| Formula | System | Method | Remark | Result |
|---|---|---|---|---|
| additional F atom in a-MoN | one structural model, energetically preferred site, distances to Mo: 2.12, 2.13, 2.30 Å | r2SCAN | a most stable site has a host atom moved to another place, and a lower one may have been missed; a learned potential made the glass | vibrational frequency ν_min of F (lowest of 3 modes, fixed host) 259 cm-1; vibrational wavenumber of F in the frozen host (intermediate of three modes) 290 cm-1; vibrational frequency ν_max of F (highest of 3 modes, fixed host) 500 cm-1 |
| Ru (0001), bare | reaction Ru(tmm)(CO)3 → Ru(tmm)(CO)2* + CO* (Ru(tmm)(CO)3 = tricarbonyl(trimethylenemethane)ruthenium) at a full inhibitor layer of HCOOH (bound by HCOOH → CHO2* + ½ H2; 7.6 per nm²), 1.57 nm² supercell, gas pressure 10 Pa | transition-state theory on optB88-vdW//r2SCAN+rVV10 | not checked against measurements; the inhibitors move aside, over an unknown barrier; with estimated vibrations | log10(r_net / s⁻¹) per site at 150 °C, competing reactions neglected -20.0; log10(r_net / s⁻¹) per site at 250 °C, competing reactions neglected -16.4; log10(r_net / s⁻¹) per site at 350 °C, competing reactions neglected -14.8 |
| Al on S's site in free-standing monolayer 2H-WS2 | - | rev-vdW-DF2 | - | favoured charge state q for EF in the middle of the gap 0.00 e |
| O vacancy near the interface of SiO2 on relaxed Si0.25Ge0.75(001) | 0.1 Å into the Si0.25Ge0.75 from interface 1, total charge 0, reaction: Si-Si + H2 → Si-H + H-Si | r2SCAN+rVV10 + transition-state theory with a kT/h prefactor | one path at one site in one model; not checked against measurements | log10 kr (s⁻¹, ZPE-corrected, T = 125 °C) -6.5; log10 kr (s⁻¹, ZPE-corrected, T = 400 °C) 1.6 |
| scission of chemisorbed CH2C(C)CH into adsorbed CH2CC and adsorbed CH on CsCl-type RuSi(110) with Ru/Si termination | - | r2SCAN+rVV10//rev-vdW-DF2 | not checked against measurements | reaction energy with each species adsorbed separately 0.29 eV |
| gaseous iodine pentafluoride (IF5) | F atom (bonded to I; F-I 1.89 Å; one of 4 alike), one molecule in free space | PBEsol ΔSCF on r2SCAN+rVV10 geometries | - | F 1s binding energy (referenced to the vacuum level, calibrated to one measured line) 692.80 eV; chemical shift ΔEb of the fluorine 1s binding energy relative to fluorine bonded to hydrogen in HF vapour -1.51 eV |
| ferroelectric LiNbO3 | P interstitial | r2SCAN | a lower state may be missing | number of unpaired electrons (q = +5) 0.0; number of unpaired electrons (q = +3) 0.0; number of unpaired electrons (q = +2) 1 |
| dissociative electron attachment to gas-phase TiF2(OH) forming OH⁻ and TiF2 | - | CCSD(T)//ωB97X-D3(BJ) | not checked against measurements | thermodynamic energy threshold E_thr at 0 K 3.58 eV |